DFT results

Nb1 Pd3 (space group P6$_3$/mmc, #194)
functional: HSE
elastic constant C$_{33}$: 364.2 GPa
elastic constant C$_{44}$: 65.25 GPa
VRH Poisson's ratio: 0.313
longitudinal acoustic velocity (polycrystalline average): 5.478 km s⁻¹
isotropic aggregate V$_S$: 2.856 km s⁻¹
Debye temperature Θ$_D$ from the average sound velocity: 384.3 K

Br1 O2 Sr1 Tl1 (space group P2$_1$/m, #11), (010) face, 8.7 Å film
functional: LAK
remark: doubtful: it includes the strain energy of another functional's geometry
specific surface energy: 0.4 J m-2

phenacite-type germanium nitride, Cu dopant on a Ge site, 1 in 18
functional: r2SCAN+rVV10
net spin magnetic moment per cell: 3 μB
maximum atom-resolved spin moment: 0.861 μB

Ba1 Cu2 La2 S6 Sr1 (space group Amm2, #38)
functional: HSE
energy at which optical absorption first reaches 10 per micrometre: 3.804 eV
optical reflectance for 589 nm light: 18.75 %
refractive index at 589 nm: 2.527
optical extinction coefficient at a wavelength of 589 nm: 0.000
refractive index at 193 nm: 2.620
optical extinction coefficient at a wavelength of 193 nm: 1.131

Sc4FeZn3 (space group P4/mmm), (110) surface, 6.8 Å film
functional: HSE
remark: doubtful: it includes the strain energy of another functional's geometry
specific surface energy: 1.3 J m-2

Al3 Rh2 Ti1 (space group P4/mmm, #123)
functional: r²SCAN
DOS near E$_F$ (about ±0.2 eV): 0.383 states/eV per atom

Al1 B2 N3 (space group P$\bar{4}$m2, #115)
functional: vdW-DF-cx
calculated largest gap near E$_F$: 2.317 eV
calculated energy separation between the highest filled and lowest empty states: 2.317 eV

Cd1 S2 Zn1 (space group I$\bar{4}$2d, #122)
functional: HSE
calculated lowest direct band-gap energy E$_{dir}$: 2.594 eV

Co6 Fe1 Hf2 (space group C2/m, #12)
functional: GGA-PBEsol
DOS near E$_F$ (about ±0.4 eV): 1.327 states/eV per atom
spin polarisation near the Fermi level: -45.80 %
maximum atom-resolved spin moment: 1.888 μB

β-yttrium disilicate, Mo dopant on a Si site, 1 in 6
functional: GGA-PBEsol
net spin magnetic moment per cell: 2 μB
maximum atom-resolved spin moment: 1.003 μB

RhBi2 (space group P21/c), (010) surface, 3.4 Å film
functional: WC
workfunction: 4.3 eV

Au6 Ca2 Sb1, (10-10) film, about 11 Å thick (on the ordered crystal's own axes), with Pt for the outermost Au
functional: r²SCAN
DOS near E$_F$ (about ±0.2 eV): 0.389 states/eV per atom

Mn3 N1 Sn1 (space group Cmcm, #63)
functional: SevenNet-l3i5 (machine-learned potential)
atomic volume: 12 Å³/atom

Mo5 W4 (space group I4/mmm, #139)
functional: optB88-vdW
DOS near E$_F$ (about ±0.4 eV): 0.596 states/eV per atom

FrLiHgSe2 (space group I-4m2), (100) surface, 4.4 Å film
functional: GGA-PBEsol
specific surface energy: 0.3 J m-2

B4 U1 W1 (space group Cmmm, #65), Sr dopant on a U site, 1 in 4
functional: GGA-PBEsol
DOS near E$_F$ (about ±0.4 eV): 0.710 states/eV per atom
spin polarisation near the Fermi level: 21.55 %

Be1 Cd4 Te5 (space group Imm2, #44)
functional: r2SCAN+D3(BJ)+SOC
remark: doubtful: it includes the strain energy of another functional's geometry
formation energy from the elements: -0.5 eV atom⁻¹

As1 In7 P1 Sb5 (space group P1, #1), neutral missing Sb atom (site 3 of 5), 28-atom cell, from the pure elements
functional: PET-OMat-S (machine-learned potential)
formation enthalpy: 1.9 eV

Hf1 Mg2 O4 (space group C2/m, #12), (100) face, 5.3 Å film
functional: GGA-PBEsol
specific surface energy: 0.8 J m-2

Ca3 Ge4 Ir4 (space group I$\bar{4}$3m, #217), neutral interstitial B, 33-atom cell
functional: optB86b-vdW
DOS near E$_F$ (about ±0.4 eV): 0.340 states/eV per atom

Co1 Ni1 (space group P$\bar{3}$m1, #164)
functional: GGA-PBEsol
atomic volume: 10 Å³/atom

Al4 Ga1 N5 (space group I4/m, #87)
functional: PET-OMat-S (machine-learned potential)
atomic volume: 9 Å³/atom

Al3 Hf12 Sn1 (space group P4/mmm, #123), neutral missing Hf atom (site 4 of 5), 32-atom cell
functional: r2SCAN+SOC
DOS near E$_F$ (about ±0.4 eV): 0.857 states/eV per atom

As1 Ir1 Te1 (space group P2$_1$/c, #14)
functional: r²SCAN
cell length a: 6.434 Å
lattice constant b: 6.203 Å
c: 6.415 Å
volumetric mass density: 10.57 g/cm^3
average nearest-neighbor distance: 2.526 Å
interaxial angle β in the conventional cell: 104.4 degrees
expt.: As1 Ir1 Te1 (pyrite type, Pa-3): density 11.19 g/cm³ (298 K, X-ray density)